Crystal & Symmetry & System & Theory & Remark & Result \\
\hline
TaW4Ge2Si8 & I4/mmm & gallium substitutional on germanium, Ga doping level: 25% & r²SCAN & - & density of states within about 0.4 eV of the Fermi level 0.177 states/eV per atom \\
Sc3Sb2Te & - & (010) thin film, approximately 12 Å thick, {110} in cubic notation, with bismuth replacing the outermost antimony & r²SCAN & - & density of states within about 0.2 eV of the Fermi level 0.649 states/eV per atom \\
Al2Ga3N3As2 & C2 & - & GGA-PBEsol & - & mean electron mass 0.12 electron masses \\
Co3Cu4Al & P3m1 & - & PET-OMat-S (machine-learned potential) & - & elastic constant C44 53.16 GPa; Poisson's ratio (Hill average) 0.326 \\
ordered In0.375Ga0.625N & Pm & neutral vacant indium site (site 2 of 3), simulation box of 32 atoms & r²SCAN & - & net spin moment of the cell 3 μB; largest spin moment on one atom 0.662 μB \\
MnIr4 & I4/m & (001) surface, 3.8 Å film & r2SCAN+SOC & not the ground state; doubtful & density of states within about 0.2 eV of the Fermi level 1.323 states/eV per atom \\
SrPd3P & C2/m & neutral vacant palladium site (12-fold site), simulation box of 30 atoms & HSE & - & density of states within about 0.4 eV of the Fermi level 0.332 states/eV per atom \\
AgCuNiSn & Ama2 & (010) slab, thickness t = 4.5 Å & HSEsol & - & density of states within about 0.2 eV of the Fermi level 0.305 states/eV per atom \\
CaLaS2 & - & (110) thin film, approximately 12 Å thick, {100} in cubic notation, with lead replacing the outermost calcium & HSE & - & calculated band gap 0.00 eV \\
Sc4Pd2NiZn & R-3m & (11-20) slab, thickness t = 9.2 Å & optPBE-vdW & - & density of states within about 0.2 eV of the Fermi level 0.925 states/eV per atom \\
AuCuSn2 & P-3m1 & (10-10) surface, 7.3 Å film & r²SCAN & - & mean distance to the nearest neighbour 2.636 Å; distance between the film's outermost nuclei 6.156 Å; shortest distance between two atoms 2.472 Å \\
ScCoFeGe2 & I-4m2 & (100) slab, thickness t = 7.7 Å & GGA-PBEsol & doubtful & work function 4.37 eV \\
Ni5S5O3 & Cm & - & HSE & - & calculated band gap 0.00 eV \\
Hf3S5Te & P31m & neutral vacant tellurium site, vs. pure elements, 54 atoms/cell & vdW-DF2 & doubtful: it includes the strain energy of another functional's geometry & defect formation energy 2.06 eV \\
InAlTe3 & P21/c & - & HSE & - & calculated smallest direct gap 1.492 eV \\
Rb2RhF6 & P-3m1 & - & r2SCAN0 & - & calculated gap between filled and empty levels 3.499 eV; largest spin moment on one atom 0.724 μB \\